* one additional O atom incorporated in an amorphous WN matrix, single-cell value, strongest binding site, W neighbor distances 2.05/2.05/2.15/2.21 Å, w/o ZPE: RPBE on rescaled r2SCAN geometries (remark: not checked against measurements; a learned potential made the glass) solution energy Es per dissolved atom at the energetically preferred site, from O2 gas (spin S = 1) -2.05 eV
* one additional Br atom incorporated in an amorphous WN matrix, in one cell, at the most stable site, with nearby atoms W 2.55, W 2.58, W 2.58, N 2.63, N 2.71, N 2.81, N 2.81, W 3.02, W 3.21, W 3.22 Å away, without zero-point energy: PBEsol on rescaled r2SCAN geometries (remark: not checked against measurements; a site's energy may be too low, if the glass itself settled; a most stable site has a host atom moved to another place, and a lower one may have been missed; a learned potential made the glass) absorption energy per atom at the most stable site relative to Br2 gas 0.97 eV
* an extra F atom in amorphous Ru70Ta30, in one cell, at the most stable site, with nearby atoms Ta 2.08, Ta 2.10, Ru 2.33, Ru 2.35 Å away, without zero-point energy: PBEsol on rescaled r2SCAN geometries (remark: not checked against measurements; a learned potential made the glass) absorption energy per atom at the most stable site relative to F2 gas -1.81 eV